Computed values

[DFT (r2SCAN)] η-carbide-type Co3NW3: μ_W = 0.08 Bohr magnetons
[DFT (r2SCAN)] PtTa5W4 (P4/mmm): cell volume per atom = 16.8 Å³ per atom
[hybrid DFT (HSE06)] BeCl3H4N (P1): computed minimum direct energy gap = 6.71 eV, computed electronic band gap E_g with SOC included = 6.66 eV
[DFT (r2SCAN)] CrGe3Nd (P63/mmc): Im ε_inter at ħω = 3 eV = 21, Im ε_inter at ħω = 5 eV = 11
[DFT (r2SCAN)] Ag6F2SSe (P1): stiffness matrix element C24 = 3.2 GPa, stiffness matrix element C25 = 2.3 GPa, stiffness matrix element C26 = 0.6 GPa, stiffness matrix element C34 = -4.5 GPa, stiffness matrix element C35 = -0.9 GPa, stiffness matrix element C36 = 2.0 GPa
[DFT (r2SCAN)] Co4SnSb12 (Im-3): average Bader charge of Co = -0.20 e, average Bader charge of Sn = 0.35 e, average Bader charge of Sb = 0.04 e
[hybrid DFT (HSE06)] Co2PdS12Ta4 (C2/m): computed electronic band gap = 0.25 eV
[DFT (r2SCAN)] H6LiSr2Tc (P-3m1): electron effective mass m* = 1.20 mₑ
[DFT (r2SCAN)] GePtZn (F-43m): reflectance trough wavelength = 420 nm, reflectance R(λ_dip) = 29 %
[DFT (r2SCAN)] Au2Ba2PSn (P-6m2): modulus of rigidity = 24.8 GPa, tensile modulus = 64.5 GPa, ν = 0.30, ρ = 7.79 g/cc, bulk modulus = 51.8 GPa, A^U = 0.26
[DFT (r2SCAN)] Ga2Hf3Ta (Fmm2): incompressibility = 143 GPa
[DFT (r2SCAN)] Al3Hf2Nb2 (P6/mmm): ω_p = 3.71 eV, RMS Fermi velocity = 4.56 ×10⁵ m/s, electrical resistivity times electron MFP = 17.4 ×10⁻¹⁶ Ω m², min. plasma freq. = 3.58 eV, largest intraband plasma frequency = 3.96 eV, ρλ product along the best axis = 17.1 ×10⁻¹⁶ Ω m²
[r²SCAN+rVV10] CsHgPuTe3 (P21/m): cell volume per atom = 39.0 Å³ per atom
[DFT (r2SCAN)] HfIrNiSn (F-43m): Im ε_inter at ħω = 0.5 eV = 39, Im ε_inter at ħω = 0.75 eV = 12, Im ε_inter at ħω = 1 eV = 8.7, Im ε_inter at ħω = 1.25 eV = 27, Im ε_inter at ħω = 1.5 eV = 13, Im ε_inter at ħω = 2 eV = 16
[DFT (r2SCAN)] In3Pt2Sc2Ti (Amm2): computed electronic band gap E_g with SOC included = 0.00 eV
[r²SCAN+rVV10] La2PtS (R-3m): N(E_F) = 0.58 per eV per atom